Q: What does transition-state theory on r2SCAN+rVV10 give for tricarbonyl(trimethylenemethane)ruthenium adsorbed on a full inhibitor layer of butylamine (bound by BuNH2 → C4H10N* + ½ H2; 5.6 per nm²), less one molecule per cell, on TiN (100), bare (A = 1.78 nm², P = 10 Pa) (remark: not checked against measurements; its electronic state is in doubt; with estimated vibrations)?
A: The log10(θ) at adsorption-desorption equilibrium for the intact molecule, 250 °C, reactions ignored is -7.2.

Q: What does r2SCAN give for a Zn atom (neighbours O at 1.89 and 1.99 Å; H at 1.57 Å; nearest metal Zn at 2.94 Å; 1.57 Å from the defect) at an O vacancy holding one H (charge +1; as H on metal; the missing O was bonded to 1 Ga and 2 Zn; nearest metals Zn at 1.8 Å, Zn at 2.6 Å, Ga at 3.5 Å, Zn at 3.6 Å and Zn at 3.6 Å) in InGaZnO4 in the amorphous state (remark: not checked against measurements; a learned potential made the glass; includes a lasting rearrangement of the glass; without the cell's charged background, about 0.2 eV higher per unit of positive charge; with the core hole its sign may differ)?
A: The initial-state Zn 1s core-level shift (CLS) from the mean Zn binding energy in the defect-free film is 1.41 eV and the initial-state ΔBE(Zn 1s) vs. the same atom without the defect is 1.30 eV.

Q: What does RPBE//rev-vdW-DF2 give for c-[C(CHCH3)CHCHCHCH]* + O* → c-[C(CHCH2)CHCHCHCH]* + OH* on Ir(111) (remark: a lower path, on which other bonds change too, may exist)?
A: The Ea relative to separately adsorbed reactants is 1.62 eV.

Task: estimate the PBEsol result for the (11-20)-oriented 180° wall in LiTaO3 (R3c) (180° Y wall under -2% basal-plane biaxial strain).
Answer: domain wall width (2ξ, tanh profile) 2.8 Å

Q: What does HSE06 at r2SCAN's lattice give for the H–F complex (H_i–F_O) in β-gallium sesquioxide in C2/m (q = 0, 3-coordinate O site, point group C1)?
A: The d_min(H–Ga) at the defect is 1.611 Å and the d_min(F–Ga) at the defect is 1.939 Å.

Task: estimate the r2SCAN-D4/SMD//B3LYP-D4 result for HF-induced Si–N bond rupture in SiH(NH2)2–NHSiH3 (a model compound for polysilazane or hydrogen-rich nitride) in aqueous media (3 added explicit waters, c(etchant) = 1 mol/L, along the associative path) (remark: this method missed its lab check; probably overstates the barrier, as another protonated group would leave first; ωB97M-V's Si-N barriers are far below those from measured etch rates).
Answer: Δ‡G at 25 °C (greatest increase from the reactants or any preceding local minimum) 57.7 kJ mol⁻¹ and log10(k_Eyring/s⁻¹) per bond at 25 °C with 1 mol/L etchant 2.7

Task: estimate the r2SCAN+rVV10 result for the reaction MoO2Br2 → MoOBr2* + O* on clean (0001) surface of cobalt (supercell area of 0.84 nm²) (remark: this method missed its lab check on barriers; from a constrained structure, not a true saddle; the adsorbed molecule has a nearly broken bond).
Answer: activation energy from the adsorbed state 0.73 eV

Task: estimate the ωB97M-V//r2SCAN+rVV10 result for the reaction O-[C3H9Si]* + Mo(NtBu)2(NMe2)2 → O-Mo(NtBu)2(NMe2)* + [C3H9Si]NMe2 (Mo(NtBu)2(NMe2)2 = bis(tert-butylimido)bis(dimethylamido)molybdenum) at a full inhibitor layer of (dimethylamino)trimethylsilane (bound by SiMe3(NMe2) + H* → SiC3H9* + C2H7N; 2.8 per nm²), less one molecule per cell, on amorphous SiO2 with 4.1 OH per nm² (1.45 nm² cell) (remark: not checked against measurements; an unconfirmed saddle; one patch of a glass that a learned potential made; the slab has a lower form).
Answer: energy of the transition state with respect to the separated reactants 1.16 eV and activation energy from the adsorbed state 2.02 eV

Task: estimate the HSE06-D3(BJ)//r2SCAN+rVV10 result for the reaction Si-H* + MoO2Cl2 → Si-(MoO2Cl2·H)* on H-terminated Si(100)-(2×1), one H per surface dimer atom (supercell area of 1.18 nm²) (remark: not checked against measurements).
Answer: reaction energy to the adsorbed products, relative to the separated reactants -0.81 eV

Q: What does rev-vdW-DF2 give for BI3 adsorbed on Mo(321) (remark: this method missed its lab check; an adsorbate has partly split; some starts fell apart, so it may be short-lived)?
A: The energy of adsorption (negative = exothermic) is -2.33 eV and the formation energy relative to HI(g), BH3(g) and H2(g) is -4.03 eV.

Q: What does PBEsol on HSE06 geometries give for an oxygen–aluminum divacancy (Vac_O–Vac_Al) in θ-aluminum(III) oxide in C2/m (charge +1, spin 1, on the Al site with 4 O at a mean 1.77 Å and the O site with 3 Al at a mean 1.83 Å, about C1 symmetry, nucleus: O with 3 Al at 1.79 to 1.94 Å, 4.8 Å from the atom with the most spin)?
A: The isotropic part of the ¹⁷O hyperfine tensor is -14.6 MHz, the ¹⁷O dipolar hyperfine coupling T (A∥ = a_iso + 2T) is -32.7 MHz, the e²qQ/h for ¹⁷O is -5.02 MHz and the net unpaired spin inside the atomic Voronoi polyhedron is 0.413 electrons.

Q: What does PW6B95-D3(BJ)//ωB97X-D3(BJ) give for the gas-phase reaction Ru(C2H5)Cp(CO)2 + Si(NH2)4 → Ru(NHSi(NH2)3)Cp(CO)2 + C2H6 (second reactant: a molecular model of an amino group; surface modeled: silicon nitride) (remark: not checked against measurements; another of the model's groups binds in the highest saddle, which may lie too low)?
A: The ΔH‡(298 K) relative to separated reactants on the singlet surface is 165.0 kJ mol⁻¹.

Q: What does RPBE//rev-vdW-DF2 give for cleavage of hydrogen from surface-bound CH3CH(CH3)NCHC, with CH3C(CH3)NCHC and H both staying adsorbed, on CoSi2(111) terminated by silicon (remark: not checked against measurements)?
A: The ΔrE for separately adsorbed species is 0.38 eV.

Task: estimate the r2SCAN+rVV10//rev-vdW-DF2 result for the reaction H2O* + O* → 2 OH* on Al-terminated γ-TiAl(110) (remark: the same calculation in rev-vdW-DF2 missed its lab check; the slab's lower magnetic state isn't used; the top lies below the separated reactants or products).
Answer: Ea relative to separately adsorbed reactants -0.06 eV

Task: estimate the transition-state theory on rev-vdW-DF2//r2SCAN+rVV10 (no better than guessing on published processes) result for the initial uptake of bis(ethylcyclopentadienyl)ruthenium after the inhibitor benzenethiol (100 Pa; a full layer wherever it stays) on bare Cu(111) versus methylated amorphous SiO2 (a model of SiOCH), with 2.8 Si-CH3 and 1.4 OH per nm² (precursor gas at 10 Pa) (remark: this method missed its lab check on sticking probabilities; first steps on ideal surfaces, not a film's selectivity; one patch of a glass that a learned potential made; the limits are for a further step that takes 1 s or no time; the slab may have a lower form; this approach missed its lab check on selectivity; uptake on Cu(111) is rough; uptake on SiOCH may be too high).
Answer: lower bound on log10 of the ratio of uptake rates, Cu(111) to SiOCH, at 150 °C -23.7, lower bound on log10 of the ratio of uptake rates, Cu(111) to SiOCH, at 250 °C -17.7, upper estimate of log10 of the uptake rate on Cu(111) relative to SiOCH at 150 °C -7.9 and upper estimate of log10 of the uptake rate on Cu(111) relative to SiOCH at 250 °C -7.3

Task: estimate the ωB97M-V//ωB97X-D3(BJ) result for gaseous Sn(OH)2 (name: dihydroxotin).
Answer: change in cation energy upon geometry optimization from the neutral structure -0.39 eV and negative-ion energy change on relaxing from the neutral's geometry -0.19 eV